Computed values

We ran PBEsol on HSE06 geometries on the carbon-carbon pair (C_O–C_O) in alpha-Al2O3 (charge +1, spin 1/2, about C1 symmetry, nucleus: Al with 5 O at 1.86 to 1.97 Å and 1 C at 2.04 Å, 2.78 Å from the atom with the most spin) and found that its ∫(ρ↑ − ρ↓) dV over the atom's Voronoi cell is 0.048 electrons.
When the calcium-lithium pair (Ca_Hf–Li_i) in monoclinic HfO2 in P21/c (charge 0, spin 1/2, about C1 symmetry, nucleus: Hf with 7 O at 2.07 to 2.17 Å, 2.07 Å from the atom with the most spin) is calculated with DD-PBE0 on HSE06 geometries (remark: this charge is never the stable one), the ∫(ρ↑ − ρ↓) dV over the atom's Voronoi cell is -0.018 electrons.
We ran PBEsol on HSE06 geometries on the sulfur-vacancy pair (S_P–V_Ga) in cubic GaP (charge 0, spin 1, about C3v symmetry, nucleus: Ga with 4 P at 2.36 to 2.38 Å, 2.36 Å from the atom with the most spin, mean of 6 alike) and found that its ∫(ρ↑ − ρ↓) dV over the atom's Voronoi cell is 0.021 electrons.
We ran PBEsol on HSE06 geometries on the yttrium-vacancy pair (Y_Zr–V_O) in ordered Hf0.5Zr0.5O2 in Pc (polar orthorhombic phase, Hf and Zr in alternate (001) planes, charge 0, spin 1/2, on the O site with 1 Hf and 2 Zr at a mean 2.11 Å, about C1 symmetry, nucleus: Hf with 7 O at 2.04 to 2.27 Å, 3.52 Å from the atom with the most spin) and found that its ∫(ρ↑ − ρ↓) dV over the atom's Voronoi cell is 0.007 electrons.
When Pd on In's site in bixbyite In2O3 in Ia-3 (charge 0, spin 1/2, on the In site with 6 O at a mean 2.18 Å, about Ci symmetry, nucleus: In with 6 O at 2.14 to 2.24 Å, 3.35 Å from the atom with the most spin, mean of 2 alike, the higher in axial coupling's size of 2 such) is calculated with r2SCAN on HSE06 geometries, the ∫(ρ↑ − ρ↓) dV over the atom's Voronoi cell is 0.000 electrons.
We ran HSE06 on Se on Si's site in zinc-blende SiGe in F-43m (an ordered alloy, charge +1, spin 1/2, about Td symmetry, nucleus: Si with 4 Ge at 2.38 to 2.40 Å, 2.38 Å from the atom with the most spin, mean of 12 alike) and found that its ∫(ρ↑ − ρ↓) dV over the atom's Voronoi cell is 0.009 electrons, its s-orbital spin population in the atom's PAW sphere is -0.001 electrons, its p-orbital spin population in the atom's PAW sphere is -0.001 electrons and its d-orbital spin population in the atom's PAW sphere is 0.002 electrons.
When the phosphorus-phosphorus pair (P_Si–P_Si) in hafnon (HfSiO4) (charge -1, spin 1/2, about C1 symmetry, nucleus: P with 3 O at 1.55 to 1.58 Å and 1 P at 2.23 Å, part of the defect, 2.23 Å from the atom with the most spin) is calculated with PBEsol on HSE06 geometries (remark: this charge is never the stable one), the ∫(ρ↑ − ρ↓) dV over the atom's Voronoi cell is 0.069 electrons.
We ran HSE06 on a silicon substitutional on lanthanum (Si_La) in A-La2O3 (charge 0, spin 1/2, about Cs symmetry, nucleus: La with 7 O at 2.37 to 2.84 Å, 3.92 Å from the atom with the most spin) (remark: this charge is never the stable one; probably depends on the cell's size) and found that its ∫(ρ↑ − ρ↓) dV over the atom's Voronoi cell is 0.044 electrons, its p-orbital spin population in the atom's PAW sphere is 0.001 electrons, its d-orbital spin population in the atom's PAW sphere is 0.018 electrons and its f-projected spin magnetization within the atom's PAW sphere is 0.006 electrons.
We ran DD-PBE0 on HSE06 geometries on a palladium substitutional on zirconium (Pd_Zr) in monoclinic ZrO2 in P21/c (charge -1, spin 1/2, about C1 symmetry, nucleus: Pd with 6 O at 1.97 to 2.25 Å, part of the defect and with the most spin) and found that its ∫(ρ↑ − ρ↓) dV over the atom's Voronoi cell is 0.653 electrons.
We ran HSE06 on the zinc-chromium pair (Zn_Si–Cr_i) in c-Si (charge +1, spin 3/2, about C3v symmetry, nucleus: Si with 4 Si at 2.34 to 2.40 Å and 1 Cr at 2.57 Å, 2.57 Å from the atom with the most spin, mean of 3 alike) (remark: may be spin-contaminated) and found that its ∫(ρ↑ − ρ↓) dV over the atom's Voronoi cell is 0.048 electrons, its s-orbital spin population in the atom's PAW sphere is -0.002 electrons, its p-orbital spin population in the atom's PAW sphere is 0.007 electrons and its d-orbital spin population in the atom's PAW sphere is 0.005 electrons.
When the lithium-fluorine pair (Li_Zn–F_i) in InGaZnO4 in P2/m (Ga and Zn ordered in rows, charge -1, spin 1/2, about C1 symmetry, nucleus: In with 6 O at 2.14 to 2.23 Å, 5.04 Å from the atom with the most spin) is calculated with PBEsol on HSE06 geometries, the ∫(ρ↑ − ρ↓) dV over the atom's Voronoi cell is 0.000 electrons.
We ran DD-PBE0 on HSE06 geometries on the tin-hydrogen pair (Sn_Ga–H_i) in hexagonal GaN (charge +1, spin 1/2, about Cs symmetry, nucleus: Sn with 3 N at 2.07 to 2.08 Å, part of the defect and with the most spin) (remark: this charge is never the stable one) and found that its ∫(ρ↑ − ρ↓) dV over the atom's Voronoi cell is 0.384 electrons.
When a cadmium substitutional on aluminum (Cd_Al) in 2H-AlN (charge +1, spin 1, about C1 symmetry, nucleus: Cd with 4 N at 2.08 to 2.23 Å, part of the defect, 2.2 Å from the atom with the most spin) is calculated with r2SCAN on HSE06 geometries, the ∫(ρ↑ − ρ↓) dV over the atom's Voronoi cell is 0.108 electrons.
When the hafnium-oxygen pair (Hf_Si–O_i) in alpha-quartz SiO2 in P3221 (charge +2, spin 1, about C1 symmetry, nucleus: Hf with 6 O at 1.89 to 2.62 Å, part of the defect, 3.44 Å from the atom with the most spin) is calculated with HSE06, the ∫(ρ↑ − ρ↓) dV over the atom's Voronoi cell is -0.001 electrons and the d-orbital spin population in the atom's PAW sphere is -0.001 electrons.
When the fluorine-germanium pair (F_C–Ge_Si) in 4H-SiC (4H polytype, charge 0, spin 1/2, on the hexagonal site of Si and the quasi-cubic site of C, about C1 symmetry, nucleus: Si with 3 C at 1.83 to 1.85 Å and 1 Si at 2.65 Å, with the most spin) is calculated with HSE06, the ∫(ρ↑ − ρ↓) dV over the atom's Voronoi cell is 0.369 electrons, the s-orbital spin population in the atom's PAW sphere is 0.016 electrons, the p-orbital spin population in the atom's PAW sphere is 0.159 electrons and the d-orbital spin population in the atom's PAW sphere is 0.011 electrons.
When the tin-vacancy pair (Sn_Ga–V_As) in cubic GaAs (charge +1, spin 1/2, about Cs symmetry, nucleus: Ga with 4 As at 2.45 to 2.47 Å, 4.15 Å from the atom with the most spin) is calculated with HSE06 (remark: this charge is never the stable one), the ∫(ρ↑ − ρ↓) dV over the atom's Voronoi cell is 0.026 electrons, the s-orbital spin population in the atom's PAW sphere is 0.009 electrons, the p-orbital spin population in the atom's PAW sphere is 0.012 electrons and the d-orbital spin population in the atom's PAW sphere is 0.002 electrons.